{"compound": "LiCr2N2", "space_group": "I4/mmm, no. 139", "method": "DFT (r2SCAN)", "density [g/cm3]": 4.58, "cohesive energy (E_coh) [eV/atom]": 4.27, "DOS at the Fermi level [per eV per atom]": 0.222}
{"compound": "KHgBi", "space_group": "P-6m2, no. 187", "method": "r2SCAN+rVV10", "formation energy [eV/atom]": -0.33}
{"compound": "ZnHfNb2O8", "space_group": "P2, no. 3", "method": "DFT (r2SCAN)", "volume per atom [Å^3/atom]": 11.6}
{"compound": "Rb3Bi2Br9", "space_group": "R3, no. 146", "method": "r2SCAN+rVV10", "density [g/cm3]": 4.21, "signed distance to the hull of all other phases (positive above) [meV per atom]": 54, "cohesive energy (E_coh) [eV/atom]": 2.81, "observed": "Rb3Bi2Br9 (phase not stated): density 4.51 g/cm³ (single crystal)"}
{"compound": "Sc3US4", "space_group": "R-3m, no. 166", "method": "r2SCAN+rVV10", "volume per atom [Å^3/atom]": 18.4}
{"compound": "CsLuZnO3", "space_group": "Cmcm, no. 63", "method": "r2SCAN+rVV10", "density [g/cm3]": 7.53, "signed distance to the hull of all other phases (positive above) [meV per atom]": 83, "cohesive energy (E_coh) [eV/atom]": 5.05}
{"compound": "K2PdCl6", "space_group": "I4/m, no. 87", "method": "DFT (PBE)", "formation energy [eV/atom]": -1.20, "observed": "K2PdCl6 (Fm-3m): formation enthalpy -1187 kJ/mol (single crystal, 298 K)"}
{"compound": "ordered TiBr0.5Cl1.5", "space_group": "Ima2, no. 46", "method": "r2SCAN+U+rVV10", "largest local moment [Bohr magnetons]": 1.54, "Js [T]": 0.00, "energetic preference for ferromagnetism over the lowest-lying alternative ordering [meV per magnetic atom]": -29}
{"compound": "MnRu", "space_group": "Pm-3m, no. 221", "method": "DFT (r2SCAN)", "magnetic moment per atom [μB per atom]": 1.57}
{"compound": "CsBaTa2S6", "space_group": "C2, no. 5", "method": "r2SCAN with spin-orbit coupling", "bandgap computed using r2SCAN with SOC [eV]": 0.07}
{"compound": "K3PdO2", "space_group": "C2/m, no. 12", "method": "DFT (r2SCAN)", "formation energy [eV/atom]": -1.02}
{"compound": "PbSn4Te5", "space_group": "I4/mmm, no. 139", "method": "r2SCAN+rVV10", "magnetic moment per atom [μB per atom]": 0.00}